DFT results

crystal; system; method; remark; energy of formation at the most favourable site as a hydroxyl group with two neighbouring trapped electrons (charge -1) [eV]
H interstitial in amorphous In-Zn-O (In:Zn = 2:1); 168-atom sample no. 1, Fermi level at the conduction band minimum, against ½H2; r2SCAN; "a learned potential made the glass; not checked against measurements; includes a lasting rearrangement of the glass"; -0.13